- SiO2(101) surface in the α-cristobalite phase with a silanol number of 4.9 OH/nm² (single silanols), etch step (*O)ZrF3 + HCl(g) → *OH + ZrClF3(g) (HCl breaking the last Zr-O back bond; once the site has reacted with 2 HF; Zr in place of the reacting Si atom; the site also has a dative bond to *OH), lateral cell size: 1.63 nm²: rev-vdW-DF2//r2SCAN+rVV10 (remark: r2SCAN+rVV10 missed its lab check on barriers) activation barrier (from the adsorbed state) 0.47 eV, transition-state energy (relative to the separated reactants) 0.16 eV, reverse barrier (from the adsorbed products) 0.44 eV, overall barrier (largest rise from any state to a later one, desorption included) 1.21 eV